According to scalar-relativistic PBE0, an isolated pair of neutral Zn and Hg atoms (lowest electronic state found, classical scattering by the repulsive part of the potential, by centre-of-mass energy) (remark: not checked against measurements) has a transport cross section at 100 eV of 4.79 Å², a transport cross section at 300 eV of 3.07 Å², a transport cross section at 1000 eV of 1.71 Å² and a transport cross section at 3000 eV of 0.956 Å². At the RPBE//rev-vdW-DF2 level, the reaction Rh(C2H4)2(Cp)* + O* → Rh(cyclo[CCHCHCHCH])(C2H4)2* + OH* on Rh(111) precovered with 10.2 O per nm² (surface cell area 1.57 nm²) (remark: it binds differently on the clean surface; the clean surface's cell may differ in width) shows a transition-state destabilisation relative to the clean surface, both energies referenced to the gas (positive = less stable) of 1.21 eV. According to r²SCAN, a Zn atom (bonded to 4 O; to 3 O without the defect; 2.35 Å from the defect) at an O vacancy (charge 0; the missing O was bonded to 2 In and 2 Zn; nearest metals In at 1.7 Å, Zn at 2.3 Å, In at 2.5 Å, Zn at 2.6 Å and Zn at 3.1 Å) in amorphous indium zinc oxide with an atomic In:Zn ratio of 1:3 (remark: not checked against measurements; a learned potential made the glass; it may ionize in a larger cell; includes a lasting rearrangement of the glass; with the core hole its sign may differ) has an initial-state Zn 1s core-level binding energy shift relative to the Zn average in the defect-free film of 0.57 eV and an initial-state ΔBE(Zn 1s) vs. the same atom without the defect of -0.64 eV. According to r²SCAN+rVV10//rev-vdW-DF2, Ru(CO) adsorbed on Ru(0001) already carrying 3.9 N adatoms per square nanometre (surface cell area 1.02 nm²) (remark: the same calculation in rev-vdW-DF2 missed its lab check on clean surfaces; the search may have missed a lower arrangement of the layer) has a ΔE_form (ref. Ru(s), CH₄(g), H₂O(g), H₂(g)) of 2.92 eV and an adsorption energy difference from the bare surface (positive if weaker) of 0.48 eV. At the CCSD(T)//ωB97X-D3(BJ) level, the gas-phase conversion of TaCl₅ to TaCl₄I via protonolysis by HI with release of HCl (remark: the same calculation in ωB97M-V missed its lab check on activation energies; its basis overbinds saddles with such heavy atoms, so the barrier is probably too low) shows an enthalpy of the singlet transition state relative to the separated reactants at 298 K of 21.0 kJ/mol. At the HSE06 on r²SCAN geometries level, an O atom (bonded to 1 In and 2 Zn at 1.86 to 2.12 Å) in underdense amorphous InGaZnO₄ of density 4.75 g/cm³ (defect-free, melt-quenched sample 1) (remark: such values missed their lab check; a learned potential made the glass) shows an electric quadrupole coupling constant C_Q of the O-17 nucleus of 6.07 MHz. At the r²SCAN level, a freestanding 3.02 nm thick membrane with (111) surface orientation, made of W (Im3̄m, No. 229) (33-layer slab) (remark: this method missed its lab check on elements' work functions) shows an electron work function of 4.22 eV. According to r²SCAN+rVV10, bis(tert-butylimido)bis(dimethylamido)molybdenum adsorbed on a full inhibitor layer of butanethiol (bound by BuSH → C4H9S* + ½ H2; 5.9 per nm²), less one molecule per cell, on bare Mo(110) slab (1.54 nm² supercell) (remark: its electronic state is in doubt) has a min. d(H···H) between adsorbate and inhibitor of 2.20 Å, a vertical distance of the precursor's Mo above the undisturbed layer's highest heavy atom of 3.9 Å and a Bader charge of the adsorbate of 0.02 e. According to HSE06 on r²SCAN+rVV10 geometries, titanium-doped tetragonal-phase Hf₀.₅Zr₀.₅O₂ (P42/nmc), doping level 6.25% of cation sites (epitaxially strained to the (111) plane of the polar phase at +1% biaxial strain, in its own lowest-energy orientation, single Hf₁₅Zr₁₅Ti₂O₆₄ SQS) (remark: not checked against measurements) has a highest occupied electronic level measured from that of the polar Pca2_1 film, with energies lined up at the anions of -0.15 eV and a conduction band minimum relative to that of the polar Pca21 film (aligned at the anions) of 0.29 eV. According to ωB97M-V//ωB97X-D3(BJ), the gas-phase dissociation CoI(CO)3⁻ → Co(CO)3 + I⁻ (remark: not checked against measurements) has a dissociation energy at 0 K of 1.45 eV. At the CCSD(T)//PBE0-D3(BJ) level, the gas-phase reaction CH3CH(OH)CH2NCH2 → CH3C(CH2)OH + CH2NH (remark: not checked against measurements) shows a heat of reaction, ΔH, at 298 K of 63.7 kJ/mol. According to RPBE//rev-vdW-DF2, the reaction (Cp)* → cyclo[CCHCHCHCH]* + H* on Hf/N-terminated HfN(100) (remark: not checked against measurements; the program warned about an electronic state) has a ΔrE for separately adsorbed species of 0.30 eV. According to PBEsol on HSE06 geometries, a vacancy–vacancy defect pair (V(Si)–V(C)) in 4H-SiC (4H polytype, charge -1, spin 1/2, on the quasi-cubic site of C and the quasi-cubic site of Si, about Cs symmetry, nucleus: Si with 4 C at 1.81 to 1.91 Å, 3.67 Å from the atom with the most spin, mean of 2 alike) (remark: a mean over unlike nuclei or directions) has an atomic spin population (Voronoi partitioning) of 0.003 electrons. At the r²SCAN level, a Cu–B defect pair (Cuᵢ–B(Si)) in low quartz (SiO₂) (charge 0, C1 symmetry, local vibrational mode: the 4th highest of 4, in a phonon gap) (remark: may lie within the host's longitudinal optical band) shows a normalized kinetic energy distribution (KED) weight in the mode for a neighboring O atom 1.42 Å away from the defect's B of 0.02 and an angle of the mode eigenvector to the crystallographic c axis at the defect's boron atom of 80 degrees. According to CCSD(T)//ωB97X-D3(BJ), gaseous TaH2 (name: tantalum dihydride) (remark: not checked against measurements; a ground state's spin is unsure) has a VIE of 7.44 eV, an IE_ad of 7.35 eV and an AEA of 1.06 eV. At the TASK on r²SCAN geometries level, F-43m SiGe containing 2.2×10²⁰ cm⁻³ of Al_Ge defects (0.926% of Ge sites) (ordered alloy, periodically repeated neutral dopants, lattice constants fixed at the undoped r2SCAN values, no SOC) (remark: not checked against measurements) shows a relative band velocity at EF (doped/undoped, with the dopant-array band-folding correction) of 0.98, a retained spectral weight (unfolded band, Fermi surface) of 95 %, a relative Al weight in the band's Fermi-surface states of 1.0 % and a projection of the pristine host band onto the atom the dopant replaces, at the Fermi surface of 0.6 %. According to CCSD(T)//PBE0-D3(BJ), the gas-phase reaction Cu(hfac)(CO) → Cu(hfac) + CO (hfac: hexafluoroacetylacetonato) has a BDE_298 of 153.0 kJ/mol. At the r²SCAN+rVV10 level, wurtzite AlN with 16.7% Mg and 8.33% Ta on the cation sublattice ((0001) layer under equibiaxial strain of 0%, one Al₃₆Mg₈Ta₄N₄₈ special quasi-random cell, domain-wall-free polarity inversion through the h-BN-like layered structure) shows a volume per cation at the transition state of 19.39 Å³, a c/a ratio at the transition state of 1.393 and a computed bandgap energy (at the transition state) of 0.77 eV. According to r²SCAN+rVV10 with HSE06 band edges, Sn on Cd's site in wurtzite CdSe (P63mc) (in the growth that favours it most, with chemical potentials relative to the elements of -0.58 eV for Sn and -1.08 eV for Cd) (remark: not checked against measurements) has a formation energy (charge +2, Fermi level at VBM) of -1.11 eV and a formation energy (charge 0, Fermi level at VBM) of 1.02 eV. At the ωB97X-D3(BJ) level, gaseous SiMe2(OiPr) (name: isopropoxodimethylsilicon) shows a highest Hirshfeld spin density on any one methyl ligand of 0.10 and a spin population on the O-i-Pr fragment from Hirshfeld analysis of 0.10. At the r²SCAN level, the 90 O atoms in a-InGaZnO (In:Ga:Zn = 1:1:2) (defect-free, melt-quenched sample 1) (remark: not checked against measurements; a learned potential made the glass) shows an initial-state contribution to the oxygen 1s binding-energy shift, averaged over the 6 sites bonded to 2 gallium and 1 zinc atoms and referenced to the average of all oxygen sites of 0.03 eV, an initial-state contribution to the oxygen 1s binding-energy shift, averaged over the 5 sites bonded to 1 gallium and 2 zinc atoms and referenced to the average of all oxygen sites of -0.27 eV, an initial-state contribution to the oxygen 1s binding-energy shift, averaged over the 4 sites bonded to 1 gallium and 3 zinc atoms and referenced to the average of all oxygen sites of 0.30 eV, an initial-state contribution to the oxygen 1s binding-energy shift, averaged over the 3 sites bonded to 2 indium and 1 gallium atoms and referenced to the average of all oxygen sites of -0.37 eV, an initial-state O 1s core-level shift (CLS) averaged over the 7 sites bonded to 2 In, 1 Ga and 1 Zn and referenced to the mean binding energy of all O sites of 0.23 eV and an initial-state contribution to the oxygen 1s binding-energy shift, averaged over the 3 sites bonded to 2 indium and 1 zinc atoms and referenced to the average of all oxygen sites of -0.54 eV. According to PBE0-D3(BJ), the gas-phase reaction Si(NMe2)4 → Si(NMe2)3 + NMe2 (remark: not checked against measurements) has a BDE_298 of 390.5 kJ/mol and an entropy change of the reaction at 298 K and 1 bar of 228 J/(mol K). At the DFT-LDA level, a (110)-stacked superlattice of perovskite-structured SrTiO₃ and BaZrO₃ (1 and 1 cation planes in turn, stress-free, space group Fmm2, pseudocubic axes a ≤ b, single domain at 0 K and fixed strain) (remark: the same calculation in r2SCAN+rVV10 missed its lab check; the cell is polar, so this may be a frozen ferroelectric's response; omits the quantum motion that keeps real SrTiO3 non-polar) shows a cross-plane relative permittivity εr between applied fields of ±1 MV/cm of 55.2, an induced polarization P_ind (1 MV/cm, E ⊥ layers) of 4.80 μC/cm2 and an energy stored per unit volume at 1 MV/cm along the layer normal of 2.39 J/cm³. At the RPBE//r²SCAN+rVV10 level, the reaction Co* + 2 HCl(g) + CO(g) → CoCl2(CO)(g) + H2(g) at the added Co atom (originally bonded to 3 Co) on Co(0001) (one adatom) (1.31 nm² surface cell) (remark: not checked against measurements; another spin state is close in energy) shows an overall reaction energy per atom removed of -0.75 eV. According to scalar-relativistic r²SCAN, an isolated pair of neutral Ne and Ir atoms (lowest electronic state found) has a highest occupied orbital eigenvalue εH at 0.25 Å of -5.08 eV, a highest occupied orbital eigenvalue εH at 0.3 Å of -6.05 eV, a highest occupied orbital eigenvalue εH at 0.35 Å of -6.06 eV, a highest occupied orbital eigenvalue εH at 0.4 Å of -6.06 eV, a highest occupied orbital eigenvalue εH at 0.45 Å of -5.92 eV and a highest occupied orbital eigenvalue εH at 0.5 Å of -5.55 eV. According to r²SCAN on HSE06 geometries, interstitial Ru in monoclinic HfO2 (P21/c) (charge +1, spin 1/2, about Ci symmetry, nucleus: O with 4 Hf at 2.15 to 2.28 Å, 2.67 Å from the atom with the most spin, mean of 2 alike) has an atomic spin population (Voronoi partitioning) of 0.063 electrons. At the RPBE+D4 level, interstitial N at the coincidence interface of Si-terminated CoSi2(111) with two sheets of graphene (1 solute atom/1.10 nm², supercell matching 3:7 surface cells, rotation θ = 10.9°, ε(graphene) = 0.1%, 0.1%) (remark: the same calculation in r2SCAN missed its lab check; an idealized interface, with no sites tried inside the graphene) shows a solute-induced change in the work of separation per solute atom in the Rice-Wang model, solute on the CoSi₂ side after fracture (negative = embrittling) of 0.09 eV. At the CCSD(T)//ωB97X-D3(BJ) level, gaseous SbH2(NCO) (name: dihydrido(isocyanato)antimony) (remark: not checked against measurements) shows a VIE of 9.84 eV, an IE_ad of 9.43 eV, an AEA of 0.84 eV and an anion vertical electron detachment energy (VEDE) of 2.16 eV. According to r²SCAN, an O atom (bonded to 2 In, 1 Ga and 1 Zn at 1.90 to 2.46 Å) in a-InGaZnO (In:Ga:Zn = 5:1:6) (defect-free, melt-quenched sample 4) (remark: such values missed their lab check; a learned potential made the glass) has an electric quadrupole coupling constant C_Q of the O-17 nucleus of -2.60 MHz and an asymmetry ηQ of the quadrupole coupling tensor of 0.80. According to r²SCAN, palladium at the coincidence-lattice interface between the (001) faces of Mo and TiN (solute replacing the most compressed Mo atom, one per 0.79 nm², 8:9 surface-cell coincidence, 45° rotation, strain on TiN -0.7% and -0.7%) (remark: not checked against measurements; an idealized interface, with no sites tried inside the TiN) has an energy of the segregated solute minus that of the solute on a substitutional site in bulk Mo of -0.79 eV. At the r²SCAN level, wz-GaN with a cation-site B concentration of 12.5% (no applied stress, one SQS realization with cell contents Ga₄₂B₆N₄₈) (remark: not checked against measurements) shows a low-frequency dielectric constant for E ⊥ c, clamped cell of 10.04 and a clamped static relative permittivity along the c axis of 11.85. At the LAK on r²SCAN geometries level, an In atom (bonded to 6 O; 2.56 Å from the defect) at an O vacancy holding two H (charge +2; as one H on metal and a hydroxyl; the missing O was bonded to 2 In, 1 Ga and 1 Zn; nearest metals In at 2.1 Å, Zn at 2.2 Å, In at 2.2 Å, Ga at 2.4 Å and Ga at 3.7 Å) in a-InGaZnO (In:Ga:Zn = 10:1:1) (remark: such values missed their lab check, which had only other elements; a learned potential made the glass) shows a C_Q (e²qQ/h) of ¹¹⁵In of 229 MHz.